DFT results

r2SCAN+SOC run on WTi2Si2C5 (space group R3m), N_C defect (site 3 of 5), 1 of 20 replaced (remark: doubtful: it includes the strain energy of another functional's geometry) finished: substitution energy E_sub = -2.5 eV
PBEsol run on TaCo2Cu (space group Fm-3m), Sc_Ta defect, 1 of 8 replaced finished: substitution energy E_sub = 0.2 eV
HSE06 run on Ba2CuO3 (space group Immm), Y substituting for Ba, 1 in 10 (remark: doubtful: a missing or small moment may come from starting with too little spin, or none) finished: substitution energy E_sub = -2.6 eV
HSE06 run on chalcopyrite CdSnAs2 (space group I-42d), S_As defect, 1 of 20 replaced (remark: doubtful: it includes the strain energy of another functional's geometry) finished: substitution energy E_sub = 0.1 eV
r2SCAN+D4 run on hexagonal Ga2S3, Sb_S defect (site 1 of 3), 1 of 18 replaced (remark: doubtful: it includes the strain energy of another functional's geometry) finished: substitution energy E_sub = 2.5 eV
PBEsol run on Y5Ge3 (space group P63/mcm), Zr_Y defect (8-fold site), 1 of 20 replaced finished: substitution energy E_sub = 0.3 eV
MS-PBEl run on Cu4ZnSn (space group F-43m), Cd substituting for Sn, 1 in 4 (remark: doubtful: it includes the strain energy of another functional's geometry) finished: substitution energy E_sub = 0.5 eV
r2SCAN+rVV10 run on Rb2Na2ThO4 (space group C2/m), Ba substituting for Na, 1 in 6 finished: substitution energy E_sub = -0.4 eV
PBEsol run on ordered Sn0.1875Ge0.4375Si0.375 (space group Cm), Ga_Ge defect (site 2 of 7), 1 of 14 replaced (remark: doubtful) finished: substitution energy E_sub = 0.0 eV
HSE06 run on Ga2AlB2As5 (space group R3m), Cd_Ga defect (site 2 of 2), 1 of 6 replaced finished: substitution energy E_sub = 1.7 eV
r2SCAN run on BaZrO3 (space group I4/mcm), Cr_Zr defect, 1 of 8 replaced (remark: doubtful) finished: substitution energy E_sub = 5.5 eV
HSE06 run on Nb3S (space group C2), N_S defect, 1 of 8 replaced finished: substitution energy E_sub = 1.9 eV
HSE06 run on Nb4GeC2Sb (space group P-6m2), Ga_Ge defect, 1 of 4 replaced finished: substitution energy E_sub = 0.1 eV
PBEsol run on Hf3Ti7Ga3Sb3 (space group P-62m), Ge substituting for Sb, 1 in 6 finished: substitution energy E_sub = -0.5 eV
MACE-MPA-0 (machine-learned potential) run on NbSe2 (space group P63/mmc), Ge_Nb defect (site 1 of 2), 1 of 12 replaced (remark: doubtful: it includes the strain energy of another functional's geometry) finished: substitution energy E_sub = 2.8 eV
r2SCAN+D3(BJ)-ATM run on TiSn3SSe7 (space group Pm), As substituting for Se (site 3 of 7), 1 in 14 (remark: doubtful: it includes the strain energy of another functional's geometry) finished: substitution energy E_sub = 1.7 eV
rVV10 run on ScAu3O6 (space group P-1), Pt substituting for Au (site 1 of 3), 1 in 9 (remark: doubtful: it includes the strain energy of another functional's geometry) finished: substitution energy E_sub = -0.6 eV
r2SCAN+D3(BJ) run on CaSi2O5 (space group P-1), Ga substituting for Si (site 5 of 5), 1 in 8 finished: substitution energy E_sub = 5.2 eV
rVV10 run on TiVCl6 (space group C2/m), Zr_V defect, 1 of 4 replaced finished: substitution energy E_sub = -2.2 eV
HSE06 run on chalcopyrite AgInSe2 (space group I-42d), Na substituting for In, 1 in 8 (remark: doubtful: it includes the strain energy of another functional's geometry) finished: substitution energy E_sub = 2.0 eV
HSE06 run on ZrIrP (space group P31m), Ni_Ir defect, 1 of 9 replaced finished: substitution energy E_sub = 0.0 eV
WC run on Ta2W3C5 (space group Cm), vanadium substituting for tungsten (site 2 of 2), 1 of 9 replaced (remark: doubtful: it includes the strain energy of another functional's geometry) finished: substitution energy E_sub = 0.3 eV
PBEsol run on Ga3Al2N2As3 (space group Cm), Pb_Al defect (next to 2 N), 1 of 8 replaced (remark: doubtful) finished: substitution energy E_sub = 2.0 eV
HSE06 run on Sr2Ir3PtGa4 (space group P-4m2), Si substituting for Ga (site 1 of 3), 1 in 16 finished: substitution energy E_sub = -0.5 eV